Calculated properties

Task: estimate the r2SCAN+D3(BJ)-ATM+SOC result for a neutral Ge-on-Al antisite in La3AgAl3Ge2 (P31m) (27-atom cell, from the pure elements) (remark: doubtful: it includes the strain energy of another functional's geometry).
Answer: defect formation energy -0.15 eV

Task: estimate the PBEsol result for Zn3BiI3 (Pm) (remark: doubtful: the gap is so narrow that the bands may be inverted).
Answer: hole mass (harmonic mean over directions) 0.080 m_e

Task: estimate the optB88-vdW+U result for a neutral Cr-on-Li antisite (site 2 of 2) in Li5CrCl8 (Cmmm) (28-atom cell).
Answer: net spin moment of the cell 11 μB and largest spin moment on one atom 3.827 μB

Q: What does HSE06 give for CuTi5Sb2 (C2/c)?
A: The density of states within about 0.4 eV of the Fermi level is 0.735 states/eV per atom.

Task: estimate the r2SCAN+D3(BJ) result for a free-standing 2D crystal of ScLuS2Br2 (Pmm2) (1 layer).
Answer: cleavage energy 0.23 J/m2

Task: estimate the r2SCAN+SOC result for the (11-20) surface of HfZrSbAs (P-6m2) (9.7 Å film).
Answer: density of states within about 0.2 eV of the Fermi level 0.448 states/eV per atom

Task: estimate the r2SCAN+SOC result for a sheet of AgP2F12.
Answer: work function 9.83 eV

Q: What does PBEsol give for a Ga dopant on a Ge site (Ga_Ge) in lanthanum monogermanide (Pnma) (6.25% Ga)?
A: The density of states within about 0.4 eV of the Fermi level is 0.807 states/eV per atom.

Q: What does HSE06 give for As substituting for Sn in Ti5Sn3 (P63/mcm) (16.7% As)?
A: The density of states within about 0.4 eV of the Fermi level is 0.542 states/eV per atom.

Task: estimate the HSE12 result for Al2CuAsSe2(100) (I-4m2) (7.9 Å film).
Answer: computed smallest direct gap 1.302 eV

Q: What does LDA give for an Al dopant on a Ga site (Al_Ga) in GaZn2Ti3 (C2/m) (1 in 6)?
A: The density of states within about 0.4 eV of the Fermi level is 0.913 states/eV per atom.

Q: What does PBEsol give for Rh2Mg2Si(100) (P4/mbm) (12.1 Å film)?
A: The work function is 3.85 eV.

Task: estimate the WC result for an In dopant on a Si site (In_Si) in zinc metasilicate (Pnma) (25% In).
Answer: net spin moment of the cell 0.903 μB and largest spin moment on one atom 0.227 μB

Task: estimate the TM result for Ti2FeSi2 (C2/m) (remark: doubtful: the average over energy may be far from the value at the Fermi level itself, and can even change the other way).
Answer: density of states within about 0.4 eV of the Fermi level 0.642 states/eV per atom

Q: What does GAM give for a substitutional B atom (B_Si) (site 7 of 7) in elemental silicon (P2221) (1 in 36)?
A: The computed widest gap near the Fermi level is 0.948 eV and the computed gap between filled and empty levels is 0.000 eV.
As measured, undoped Si (cubic, Fd-3m) has a band gap of 1.12 eV (298 K).

Task: estimate the HSE06 result for neutral As on the Sb site (As_Sb) (site 1 of 3) in Ga3In5As5Sb3 (Cm) (48-atom cell).
Answer: computed gap between filled and empty levels 0.061 eV

Task: estimate the r2SCAN result for WMoTiO9 (P4mm).
Answer: volume 14.1 Å³/atom

Task: estimate the LDA result for Al substituting for Cd (site 2 of 4) in Cd4S3Se (P3m1) (6.25% Al).
Answer: computed widest gap near the Fermi level 0.822 eV and computed gap between filled and empty levels 0.000 eV

Task: estimate the r2SCAN result for RuTi2 (Cmcm).
Answer: energy of formation -0.59 eV/atom

Task: estimate the HSE06 result for Ga3FeNb2(10-10) (P63/mmc) (13.1 Å film) (remark: doubtful: it includes the strain energy of another functional's geometry).
Answer: surface energy 1.72 J/m2

Task: estimate the PBEsol result for a P dopant on an As site (P_As) (4-fold site) in Cu4Ca2GeAs3 (C222) (1 in 9).
Answer: substitution energy -0.10 eV

Task: estimate the PBEsol result for AgPt2Te3(0001) (P-3m1) (10.3 Å film).
Answer: computed band gap 0.00 eV

Q: What does PBEsol give for a Cd dopant on a Ga site (Cd_Ga) in silver selenogallate (P-4m2) (1 in 8)?
A: The substitution energy is 0.48 eV.

Task: estimate the optB88-vdW result for a neutral Cd-on-Hg antisite in Cd3HgSe4 (Pm) (under -1.2% of biaxial strain in the (100) plane ({0001} on the underlying hexagonal axes), 32-atom cell, from the pure elements) (remark: doubtful: it includes the strain energy of another functional's geometry).
Answer: defect formation energy -1.02 eV